When SiMe3(NMe2) adsorbed on chlorinated α-Al2O3(0001), with 5.1 terminal Cl and 5.1 bridging OH per nm² (molecular adsorbate, areal density 0.73 nm⁻²) is calculated with r²SCAN+rVV10, the shortest nonbonded distance from N of the adsorbed species to Cl of the substrate surface is 3.21 Å.